Simulation summary

1. a-InGaZnO (In:Ga:Zn = 2:1:2), O atom (bonded to 1 In, 1 Ga and 1 Zn at 1.91 to 2.07 Å), undefected host, quenched structure no. 1: HSE06 on r2SCAN geometries (remark: such values missed their lab check; a learned potential made the glass) C_Q (e²qQ/h) of ¹⁷O 5.70 MHz